bare α-Al2O3(0001), ordered monolayer of the carboxylic acid C7H5F9O2 (R-COOH → RCOO* + H*, R = 1H,1H,2H,2H-perfluorohexyl, H* on a surface anion) by rev-vdW-DF2 (remark: not checked against measurements; a small difference, which magnifies errors; at one density or more, includes a rearrangement of the surface) → reaction energy per additional molecule as coverage goes from 2.56 to 3.41 nm⁻² (negative if favourable) -3.0 eV